Computed values

- Mg-Pd-Ga compound MgPd6Ga (Cmmm): r2SCAN meta-GGA mean interband ε2 from 800 to 2500 nm 40
- K3Hg(NO2)4(NO3) (Pnma): r2SCAN meta-GGA electrons per atom (filled shells, O 2p) 4.5, band centre from the valence band top (filled shells, O 2p) -3.98 eV